formula  symmetry  system  method  result
zircon-type NbBO<sub>4</sub>  -  temperature: 300  Boltzmann equation in r2SCAN  mean lattice thermal conductivity in r2SCAN at 300 K 38.5 W/(m K); lattice thermal conductivity in its worst direction at 300 K by the Boltzmann equation in r2SCAN 34.66 W/(m K); ratio of the best direction's lattice thermal conductivity to the worst's at 300 K by the Boltzmann equation in r2SCAN 1.33; mean width of the phonons, as a share of their frequency, at 300 K by the Boltzmann equation in r2SCAN 0.65 %; share of the lattice thermal conductivity that is tunnelling between modes at 300 K by the Boltzmann equation in r2SCAN 1.21 %
chalcopyrite GaAlAs2  I-42d  (110) surface  r2SCAN+rVV10  surface energy 0.92 J/m²